| crystal | space group | case | functional | remark | electron effective mass [m0] |
|---|---|---|---|---|---|
| BaAl2ZrO6 | P4/mmm | - | PBEsol | - | 0.59 |
| Ba3Sn2O7 | I4/mmm | - | PBEsol | - | 0.36 |
| K3Sb2Cl9 | P321 | +3% biaxial strain in the (0001) plane, other dimensions held | r²SCAN | - | 1.00 |
| Mg2Zn2S3Se | P3m1 | +1.6% biaxial strain in the (10-10) plane | PBEsol | - | 0.19 |
| Pb2AlBiO6 | Fm-3m | - | GLLB-SC | doubtful: the differences between the cells may be largely numerical noise or rounding | 0.31 |
| SnGe4Si | C2 | - | LDA | doubtful: the gap is so narrow that the bands may be inverted | 0.06 |
| SnGeSi2O8 | Pm | - | PBE | - | 0.30 |
| alpha-NaAlO2 | R-3m | -0.5% uniaxial strain along [1-100] | PBE+D3 | - | 0.40 |
| ordered ZnSe0.5Te0.5 | R3m | - | PBEsol | - | 0.08 |
| Ge2HfTiO6 | Fm-3m | on the lattice of Sn2HfTiO6 | TPSS | - | 0.28 |
| BaSrHfSnO6 | P4_2/m | - | PBEsol | - | 0.36 |
| InAl2F9 | P4/mmm | at 3 GPa | PBEsol | - | 0.66 |
| Rb2S3 | Cmc2_1 | - | PBEsol | - | 0.60 |
| ordered In0.75Al0.25N | Pm | - | r²SCAN | - | 0.10 |
| W3MoSe6Te2 | Pmm2 | -2% uniaxial strain along [001] | LDA | doubtful: the k-points may have missed a band edge, or a crossing of bands | 0.60 |
| Pb2ZrTiO6 | Pmm2 | +2.25% shear strain between [100] and [001] | PBE | doubtful | 1.08 |